Calculated properties

According to HSE06 hybrid DFT, Br6 Rb2 U1 [Fm3̄m] (remark: doubtful) has a calculated bandgap energy of 0.00 eV.

According to GLLB-SC, Al1 Ga1 S1 Se1 Te1 [Pc] (sheared by +3.38% between the [100] and [010] axes) has an effective mass of electrons of 0.90 mₑ.